1. trigonal Cr$_{3}$TaCN$_{3}$ (space group P3m1), boron replacing carbon, substituted fraction x = 1/4: MACE-MPA-0 (machine-learned potential) energy of substitution 0.27 eV
2. tetragonal CaN$_{2}$ (space group I4/mmm), strontium replacing calcium, substituted fraction x = 1/8: PBE (remark: doubtful: it includes the strain energy of another functional's geometry) energy of substitution 0.22 eV
3. triclinic GeSi$_{5}$ (space group P$\bar{1}$), antimony replacing germanium, substituted fraction x = 1/4: RPBE (remark: doubtful: it includes the strain energy of another functional's geometry) energy of substitution 0.95 eV
4. orthorhombic ScPb$_{2}$TaO$_{6}$ (space group Pmm2), tin replacing lead, substituted fraction x = 1/8: r²SCAN+rVV10 energy of substitution 0.35 eV
5. ZrTiTaN3 (space group P3m1), W substituting for Ta, 1 in 4: MACE-MPA-0 (machine-learned potential) energy of substitution 1.53 eV
6. rhombohedral Zr$_{6}$CN$_{3}$ (space group R3), sulfur replacing nitrogen (site 3 of 3), substituted fraction x = 1/9: SevenNet-0 (machine-learned potential) energy of substitution 0.60 eV
7. cubic Sc$_{4}$Ir$_{7}$Si$_{6}$ (space group Im$\bar{3}$m), hafnium replacing scandium, substituted fraction x = 1/8: rev-vdW-DF2 (remark: doubtful: it includes the strain energy of another functional's geometry) energy of substitution 0.08 eV
8. TiHfCN (space group R3m), Na substituting for Hf, 1 in 7: PBE (remark: doubtful) energy of substitution 4.04 eV
9. monoclinic ordered Si$_{2.5}$Ge$_{0.5}$C$_{2}$ (space group Cm), gallium replacing silicon (next to 3 C), substituted fraction x = 1/15: PBE energy of substitution 0.52 eV
10. W2S3Se (space group P3m1), Cl substituting for Se, 1 in 4: MACE-MPA-0 (machine-learned potential) (remark: doubtful: it includes the strain energy of another functional's geometry) energy of substitution 0.25 eV
11. K2As2SnS6 (space group P-3), Cd substituting for As, 1 in 6: r²SCAN+rVV10 (remark: doubtful: it includes the strain energy of another functional's geometry) energy of substitution 1.59 eV
12. orthorhombic TiNb$_{2}$MoSi$_{8}$ (space group C222), indium replacing silicon (next to 1 Mo, 3 Nb, 9 Si and 1 Ti), substituted fraction x = 1/16: r²SCAN energy of substitution 1.52 eV
13. monoclinic ordered Ta$_{0.25}$Nb$_{0.75}$Sb (space group Cm), titanium replacing niobium (site 2 of 4), substituted fraction x = 1/12: r²SCAN (remark: doubtful: it includes the strain energy of another functional's geometry) energy of substitution -0.48 eV
14. cubic ThSc$_{3}$As$_{4}$ (space group Pm$\bar{3}$m), strontium replacing thorium, substituted fraction x = 1/4: TPSS (remark: doubtful: it includes the strain energy of another functional's geometry) energy of substitution 0.86 eV
15. monoclinic HfZr$_{2}$Ti$_{2}$N$_{5}$ (space group Cm), carbon replacing nitrogen (next to 1 Hf, 1 Ti and 4 Zr), substituted fraction x = 1/15: r²SCAN+D3(BJ)-ATM (remark: doubtful: it includes the strain energy of another functional's geometry) energy of substitution 1.68 eV
16. tetragonal NbSF$_{2}$ (space group P4/mmm), tantalum replacing niobium, substituted fraction x = 1/8: PET-OMAD-S (machine-learned potential) energy of substitution -0.10 eV
17. trigonal Pt$_{2}$Si (space group P31m), gold replacing platinum (11-fold site), substituted fraction x = 1/18: MACE-MPA-0 (machine-learned potential) energy of substitution 0.76 eV
18. trigonal Pb$_{2}$SnI$_{6}$ (space group P3m1), aluminum replacing lead (site 2 of 2), substituted fraction x = 1/8: MACE-MPA-0 (machine-learned potential) (remark: doubtful: it includes the strain energy of another functional's geometry) energy of substitution 0.92 eV
19. TaWMoN3 (space group P3m1), Zr substituting for W, 1 in 4: PET-MAD-S 1.6 (machine-learned potential) energy of substitution -3.60 eV
20. trigonal ordered In$_{0.75}$Ga$_{0.25}$S (space group P3m1), cadmium replacing indium (site 1 of 3), substituted fraction x = 1/12: SevenNet-l3i5+D3(BJ) (machine-learned potential) energy of substitution 0.72 eV
21. β-W-type Nb$_{3}$In, tin replacing indium, substituted fraction x = 1/8: PBEsol energy of substitution -0.79 eV
22. rhombohedral LuAu$_{3}$Al$_{7}$ (space group R$\bar{3}$c), lithium replacing gold, substituted fraction x = 1/12: PBE energy of substitution 1.80 eV
23. In6Al2N7As (space group Cm), Ge substituting for In (site 5 of 6), 1 in 12: PET-OMat-S (machine-learned potential) energy of substitution 0.35 eV
24. rutile-type CoF$_{2}$, copper replacing cobalt, -1.6% (001) epitaxial strain, dopant fraction 1/8: r²SCAN (remark: doubtful: it includes the strain energy of another functional's geometry) energy of substitution 1.31 eV
25. orthorhombic BiSeI (space group Pnma), sulfur replacing iodine, substituted fraction x = 1/8: r²SCAN+D3(BJ) energy of substitution 1.91 eV
26. eta-Zr$_{4}$Ru$_{2}$N, hafnium replacing zirconium (6-fold site), substituted fraction x = 1/16: r²SCAN energy of substitution -0.27 eV
27. tetragonal ordered Sn$_{0.25}$Si$_{0.75}$ (space group P$\bar{4}$m2), gallium replacing silicon (next to 2 Si and 2 Sn), substituted fraction x = 1/24: PET-OMat-S (machine-learned potential) energy of substitution 0.04 eV
28. half-Heusler ZrPdSn, phosphorus replacing tin, substituted fraction x = 1/8: r²SCAN energy of substitution 0.58 eV
29. monoclinic Sb$_{2}$S$_{3}$ (space group C2/m), germanium replacing antimony (3-fold site), substituted fraction x = 1/12: r²SCAN+D3(BJ) energy of substitution 0.65 eV
30. rhombohedral Li$_{5}$NCl$_{2}$ (space group R$\bar{3}$m), silicon replacing nitrogen, substituted fraction x = 1/4: r²SCAN (remark: doubtful) energy of substitution 3.72 eV
31. Pd, substitutional silver impurity, substituted fraction x = 1/27: PET-OMAD-S (machine-learned potential) energy of substitution 0.05 eV
32. tetragonal Sr$_{2}$HfTiO$_{6}$ (space group I4/m), nickel replacing titanium, substituted fraction x = 1/4: PBEsol energy of substitution 8.06 eV